Computed values

| compound | symmetry | system | method | remark | result |
|---|---|---|---|---|---|
| corundum (alumina) | - | (C<sub>Al</sub>–O<sub>i</sub>) defect complex, charge 0, spin 1/2, about C1 symmetry, nucleus: Al with 6 O at 1.82 to 2.05 Å, 1.82 Å from the atom with the most spin | PBEsol on HSE06 geometries | this charge is never the stable one | ²⁷Al nuclear quadrupole coupling constant (NQCC) -3.79 MHz; N↑ − N↓ in the atom's Voronoi cell -0.002 electrons |
| wurtzite AlN | P63mc | N on Al's site, charge +1, spin 1/2, about Cs symmetry, nucleus: Al with 4 N at 1.86 to 2.11 Å, 3.12 Å from the atom with the most spin | r2SCAN on HSE06 geometries | the sign means little, as η is near 1 | ²⁷Al nuclear quadrupole coupling constant (NQCC) 10.4 MHz |